glassy InGaZnO₄, In atom (bonded to 5 O; to 6 O without the defect; 2.54 Å from the defect) at an O vacancy (charge 0; the missing O was bonded to 1 In, 1 Ga and 1 Zn; nearest metals Zn at 1.7 Å, Ga at 1.7 Å, In at 2.5 Å, Ga at 2.6 Å and In at 2.9 Å) by HSE06 on r2SCAN geometries (remark: such values missed their lab check, which had only other elements; a learned potential made the glass; includes a lasting rearrangement of the glass) → C_Q(¹¹⁵In) 228 MHz